Calculated properties

| compound | space group | case | method | result | experimental value |
|---|---|---|---|---|---|
| 2H-ZnSe | - | (101̄0)-oriented surface, d_slab = 10.5 Å | LDA | electron affinity (EA) 4.16 eV | ZnSe (cubic, F-43m): electron affinity = 4.09 eV |
| InAlO3 | P63/mmc | (10-10) surface, 5.6 Å film | r²SCAN+rVV10 | surface energy γ 1.21 J/m² | - |
| Pt₃SSe₅ | - | neutral Va_Pt (next to 2 S and 4 Se) in a sheet, 27 atoms per supercell | HSE06 | computed maximum gap around the Fermi energy 0.519 eV; computed gap between the highest occupied and lowest unoccupied levels 0.519 eV | - |
| CdSnAsP | Cc | - | optB88-vdW | atomic volume 28.2 Å3/atom | - |